First-principles data

PET-MAD corrected by r²SCAN+U, by classical dynamics gives BaLaF5 (space group C2/c) (element: F, temperature: 800, vacancies: 1) a log₁₀ D*(F) (value or upper bound, 800 K, 1% F vacancies, MD with a DFT-corrected MLIP) of -6.17 cm²/s and a log10 partial ionic conductivity of fluorine at 800 K with 1% of F sites unoccupied (DFT-corrected force-field MD, value or upper bound) of -0.85 S/cm.